First-principles data

According to HSE06, Pb2HgZnTe4 [Pmm2] has a lowest optical-branch frequency at the BZ center (negative for an imaginary mode) of 17.32 1/cm. At the SevenNet-l3i5 (machine-learned potential) level, Ba2SrH3O3Br3 [R3] shows a cell volume per atom of 22 A^3/atom. According to HSE06, BeSnPAs [Cc] has an average bond length from Be to its 4 closest atoms of 2.232 Å. At the r2SCAN level, La2Ag2O5 [C2/m] (under 4 GPa) (remark: without LO-TO splitting) shows a maximum zone-center phonon frequency (no LO-TO splitting) of 563 1/cm.